First-principles data

DFT (PBEsol) run on MgGa in I41/a finished: ΔH_f = -0.17 eV atom⁻¹; vs measured: formation enthalpy -26 kJ/mol (referred to solid Mg and solid Ga)
r²SCAN+rVV10 run on AsF5 in P63/mmc finished: ΔH_f = -2.24 eV atom⁻¹
r²SCAN+rVV10 run on Nb2CuSi2 in Immm finished: ΔH_f = -0.57 eV atom⁻¹
r2SCAN meta-GGA run on Ti7Ni3 in P4/mmm finished: ΔH_f = -0.24 eV atom⁻¹
r2SCAN meta-GGA run on Li6PdZn2 in R-3m finished: ΔH_f = -0.21 eV atom⁻¹
r²SCAN+rVV10 run on SrCaC₂O₆ in Pmc2₁ finished: ΔH_f = -2.49 eV atom⁻¹
r2SCAN meta-GGA run on Ga₃Ca₃N₅ in P1̄ finished: ΔH_f = -0.85 eV atom⁻¹
r2SCAN meta-GGA run on antiperovskite AlCe₃N finished: ΔH_f = -0.88 eV atom⁻¹
r2SCAN meta-GGA run on Co₂GdB₆ in Immm finished: ΔH_f = -0.44 eV atom⁻¹
HSE06 hybrid DFT run on marcasite-type OsAs₂ finished: ΔH_f = -0.37 eV atom⁻¹
r2SCAN meta-GGA run on CoMnPrSi₂ in I4̄m2 finished: ΔH_f = -0.62 eV atom⁻¹
r2SCAN meta-GGA run on YCa₄Se₅ in I4/mmm finished: ΔH_f = -2.25 eV atom⁻¹
r2SCAN meta-GGA run on LiSi₂O₅H in C2/m finished: ΔH_f = -2.52 eV atom⁻¹
r²SCAN+U run on FeCuO₃ in R3̄ finished: ΔH_f = -1.10 eV atom⁻¹
DFT (PBEsol) run on MgCoGa2 in P21/c finished: ΔH_f = -0.31 eV atom⁻¹
r²SCAN+rVV10 run on Sb2TeI in R-3m finished: ΔH_f = -0.17 eV atom⁻¹
r2SCAN meta-GGA run on InRhAu₂ in P4/mmm finished: ΔH_f = -0.24 eV atom⁻¹
r²SCAN+rVV10 run on Ti4NbTe8 in Cm finished: ΔH_f = -0.79 eV atom⁻¹
r²SCAN+rVV10 run on NaSrAs in P-62m finished: ΔH_f = -1.07 eV atom⁻¹
r2SCAN meta-GGA run on GaCa₃N in Pm3̄m finished: ΔH_f = -0.71 eV atom⁻¹
r2SCAN meta-GGA run on AlTi₂C MAX phase in P6₃/mmc finished: ΔH_f = -0.79 eV atom⁻¹
r²SCAN+rVV10 run on C₆H₃O₄N₂Cl in C2/c finished: ΔH_f = -0.10 eV atom⁻¹
r2SCAN meta-GGA run on Co₃MnSi₄ in R3 finished: ΔH_f = -0.41 eV atom⁻¹
r2SCAN meta-GGA run on IrMo₅V₆ in Immm finished: ΔH_f = -0.27 eV atom⁻¹
r2SCAN meta-GGA run on CsCl-type ZnZr finished: ΔH_f = -0.33 eV atom⁻¹
r2SCAN meta-GGA run on V8MoCr2 in C2/m finished: ΔH_f = -0.01 eV atom⁻¹
r2SCAN meta-GGA run on RhY₃ in Pnma finished: ΔH_f = -0.52 eV atom⁻¹
r2SCAN meta-GGA run on Ti5Sb in C2/m finished: ΔH_f = -0.22 eV atom⁻¹
r2SCAN meta-GGA run on SnGaCuSe₄ in I4̄ finished: ΔH_f = -0.51 eV atom⁻¹
r2SCAN meta-GGA run on AuBe5-type Ni₅Hf finished: ΔH_f = -0.32 eV atom⁻¹
r2SCAN meta-GGA run on Pt₆Sc₂B in R3̄m finished: ΔH_f = -1.02 eV atom⁻¹
r2SCAN meta-GGA run on Ti2SiC in P63/mmc, no spin finished: ΔH_f = -0.86 eV atom⁻¹